First-principles data

orthorhombic RbAuH2I4 [I222] | vdW-DF3-opt2 | electron effective mass 0.34 m0
rhombohedral LiFeTi2O6 [R3] | HSE06 hybrid DFT (remark: not the ground state) | calculated bandgap energy 3.67 eV
cubic AlVO4 [F-43m] | PBEsol+U | volume per atom 21.5 A^3/atom
tetragonal CuZn2GaTe4 [I-42m], (100)-plane biaxial strain: -1.6% | Hartree-Fock (remark: without LO-TO splitting) | highest phonon wavenumber at q = 0 (without LO–TO splitting) 210 cm-1
tetragonal Ti2Ru [I4/mmm] | r2SCAN meta-GGA | electron-phonon resistivity at 300 K 23.1 μΩ-cm
YNiB2 [Amm2], on the lattice of YNiC2 | PET-OMat-S (machine-learned potential) | minimum optical phonon frequency ω_min at the Γ point (imaginary modes negative) 156.4 cm-1
TlAsTe2 [R3m] | GGA-PBEsol | E_f -0.10 eV per atom
NaCuC2 [P4/mmm] | GGA-PBEsol | incompressibility 46 GPa